First-principles data

BC adsorbed on Si-terminated CoSi2(111) by rev-vdW-DF2 → sum of net atomic Bader charges over the adsorbate -2.08 e, ΔWF on adsorption, 1.12 nm² per adsorbate -0.28 eV, highest harmonic vibrational frequency of the adsorbate 1231 cm⁻¹
InGaZnO4 (amorphous, low density, 4.75 g/cm³), O atom (bonded to 1 In and 2 Zn; 3.57 Å from the defect) at an O vacancy holding one H (charge -1; as H on metal; the missing O was bonded to 1 In, 1 Ga and 1 Zn; nearest metals In at 2.0 Å, Zn at 2.0 Å, Ga at 2.0 Å, Ga at 3.0 Å and Zn at 3.7 Å) by DFT-r2SCAN (remark: not checked against measurements; a learned potential made the glass; it may ionize in a larger cell; metals trap two of the electrons, and in HSE06 such forms are almost never as stable as charge +1; without the cell's charged background, about 0.2 eV higher per unit of positive charge; with the core hole its sign may differ) → O 1s binding energy shift without final-state effects, relative to the O average in the defect-free film -0.79 eV, initial-state oxygen 1s core-electron binding energy minus that of the same atom without the defect -0.16 eV